formula & symmetry & system & method & remark & result \\
\hline
wurtzite aluminium nitride & P63mc, hexagonal & nearest-neighbor O(N)–H(i) pair, net magnetization 0 μB (q = +2), 1 μB (q = +1), metastable geometry for q = +2 & r2SCAN meta-GGA & one charge is never the lowest (negative U); the pair isn't bound at some charges & generalized coordinate change ΔQ, charge states +2/+1 1.99 amu^½ Å; largest atomic displacement between the +2 and +1 charge states 1.06 Å \\
wurtzite ZnO & P63mc & S on O's site next to a vacancy of O, net spin 0 μB at charge +2 and 1 μB at charge +1, in a metastable form at charge +1 & HISS & one charge is never the lowest (negative U) & generalized coordinate change ΔQ, charge states +2/+1 6.37 amu^½ Å; largest atomic displacement between the +2 and +1 charge states 0.44 Å \\
o-hafnium(IV) oxide & Pca21, orthorhombic & Sc(Hf) center, total magnetic moment 2 μB for q = +1 and 1 μB for q = 0 & DD-r²SCAN & the same atoms are lower as another defect & generalized coordinate change ΔQ, charge states +1/0 3.35 amu^½ Å; largest atomic displacement between the +1 and 0 charge states 0.17 Å \\
diamond cubic elemental silicon & - & nearest-neighbor B(Si)–Ga(Si) pair, total magnetic moment 1 μB for q = -1 and 0 μB for q = -2 & DD-r²SCAN & the pair isn't bound at some charges & generalized coordinate change ΔQ, charge states -1/-2 1.28 amu^½ Å; largest atomic displacement between the -1 and -2 charge states 0.11 Å \\
2H-WSe2 & P63/mmc & Ti on W's site, net spin 1 μB at charge -1 and 0 μB at charge -2 & HSE06 hybrid DFT & an unsure charge correction & generalized coordinate change ΔQ, charge states -1/-2 1.13 amu^½ Å; largest atomic displacement between the -1 and -2 charge states 0.04 Å \\
β-trisilicon tetranitride & - & nearest-neighbor C(Si)–Ti(Si) pair, net magnetization 0 μB (q = 0), 1 μB (q = -1), metastable geometry for q = -1 & HSE06 hybrid DFT & - & generalized coordinate change ΔQ, charge states 0/-1 1.13 amu^½ Å; largest atomic displacement between the 0 and -1 charge states 0.11 Å \\
near-interfacial V_Si center in a HfO2-on-Si(001) stack & - & 0.3 Å into the Si from interface 2, the lower (001) face of Si against HfO2, at a site bonded to 2 O + 2 Si & HSE06 hybrid DFT & one site in one model; one charge is only metastable; includes a wider rearrangement of the stack; not converged with the cell's size; this method missed its lab check; includes rebonding & offset ΔQ of the potential energy minima in the configuration coordinate diagram, 0/-2 21.2 amu^½ Å \\
V_O defect in the interface region of HfO2 on Ge(001) & - & 1.2 Å into the amorphous HfO2 from interface 1, the upper (001) face of Ge against HfO2, at a site bonded to 1 Ge + 1 Hf & HSE06 hybrid DFT & one site in one model; one charge is only metastable; includes a wider rearrangement of the stack; the defect moves or rebonds away from this site; not converged with the cell's size; a lower structure may be missing; this method missed its lab check; includes rebonding & offset ΔQ of the potential energy minima in the configuration coordinate diagram, +2/0 23.4 amu^½ Å \\
wurtzite GaN & P63mc & Fe on Ga's site next to interstitial H, net spin 5 μB at charge +1 and 4 μB at charge 0, in a metastable form at charge +1 & HSE06 hybrid DFT & - & generalized coordinate change ΔQ, charge states +1/0 4.29 amu^½ Å; largest atomic displacement between the +1 and 0 charge states 1.04 Å \\
alpha-quartz silicon(IV) oxide & P3221, trigonal & nearest-neighbor S(O)–H(i) pair, net magnetization 0 μB (q = +1), 1 μB (q = 0), metastable geometry for q = 0 & r2SCAN meta-GGA & one charge is never the lowest (negative U) & generalized coordinate change ΔQ, charge states +1/0 2.42 amu^½ Å; largest atomic displacement between the +1 and 0 charge states 1.39 Å \\
α-aluminum(III) oxide & - & Te(O) center, total magnetic moment 1 μB for q = +1 and 0 μB for q = 0 & HISS & - & generalized coordinate change ΔQ, charge states +1/0 2.85 amu^½ Å; largest atomic displacement between the +1 and 0 charge states 0.23 Å \\
N vacancy near the SiO2/Al0.25Ga0.75N interface, polar faces of Al0.25Ga0.75N & - & 3.9 Å into the Al0.25Ga0.75N from interface 1, the metal face, (0001), of Al0.25Ga0.75N against SiO2, at a site bonded to 2 Al + 2 Ga & HSE06 hybrid DFT & one site in one model; includes a wider rearrangement of the stack; not converged with the cell's size; an unsure charge correction; this method missed its lab check & offset ΔQ of the potential energy minima in the configuration coordinate diagram, +3/+1 7.6 amu^½ Å \\